Computed values

A 2D slab of HfMo₂O₈ in P-3m1 (layer number N = 1) was studied in LDA, where its ionization potential equals 9.09 eV.
The (11-20) surface of MgLa2HfO6 in R-3 (8.6 Å film) was studied in PBEsol, where its ionization potential equals 5.80 eV.
A 2D slab of CuAlTe₂ was studied in HSE06, where its ionization potential equals 5.14 eV.
Within optPBE-vdW, a SnGeTe₂(010) slab in Cm (thickness t = 10.7 Å) is found to have an ionization potential of 4.71 eV.
Within r²SCAN, a NbVO₅(100) slab in P4/nmm (thickness t = 6.8 Å) is found to have an ionization potential of 8.05 eV.
Within r²SCAN, a BaTeI(010) slab in Immm (thickness t = 16.2 Å) is found to have an ionization potential of 4.92 eV.
Within HISS, a TlHBr₂(100) slab in I4/mcm (thickness t = 3.7 Å) is found to have an ionization potential of 7.29 eV.
a SnGeSeTe(11-20) slab in R3m (thickness t = 4.2 Å) was studied in WC, where its ionization potential equals 4.77 eV.
Within HISS, a 2D slab of Cu₂CrS₄ in P-42m (layer number N = 1) is found to have an ionization potential of 6.26 eV.
Within LDA, the (110) surface of Sr2CdPAs in Cmc21 (12.6 Å film) is found to have an ionization potential of 3.10 eV.
Within HISS, a sheet of Re2SSeTe2 in P-1 (1 layer) is found to have an ionization potential of 5.66 eV.
Within rVV10, a 2D slab of AsP in P2/m (layer number N = 1) is found to have an ionization potential of 5.86 eV.
Within HSE06, the (110) surface of InGaSb2 in I-42d (13.4 Å film) is found to have an ionization potential of 4.86 eV.
a RbNaZnS₂(001) slab in C2/c (thickness t = 10.6 Å) was studied in HISS+SOC, where its ionization potential equals 5.40 eV.
Within revTPSS, a Rb₂Se₅(010) slab in C2/m (thickness t = 21.2 Å) is found to have an ionization potential of 4.29 eV.
The (100) surface of BaBF5 in Pmn21 (5.0 Å film) was studied in PBEsol+D3, where its ionization potential equals 8.81 eV.
Within HSE03+SOC, a CaCuSb(11-20) slab in P6₃/mmc (thickness t = 6.6 Å) is found to have an ionization potential of 4.45 eV.
Within rVV10, a sheet of Al2Se5 in C2/m (2 layers) is found to have an ionization potential of 5.45 eV.
Within TASK, a beta-SrHN(010) slab (thickness t = 9.7 Å) is found to have an ionization potential of 2.24 eV.
Within MS0, a Mg₃SnSe₄(100) slab in I-42m (thickness t = 15.4 Å) is found to have an ionization potential of 5.45 eV.
A sheet of ScSe2 in P-1 (3 layers) was studied in HISS+SOC, where its ionization potential equals 6.83 eV.
Within rMS-RPBEl, an AgInSe₂(100) slab in Pna2₁ (thickness t = 11.0 Å) is found to have an ionization potential of 5.45 eV.
Within rVV10, a 2D slab of VSe₂ in R3m (layer number N = 1) is found to have an ionization potential of 5.69 eV.
A 2D slab of TiSnS₃Se in Cm (layer number N = 1) was studied in r2SCAN+D3(BJ) (remark: doubtful), where its ionization potential equals 6.43 eV.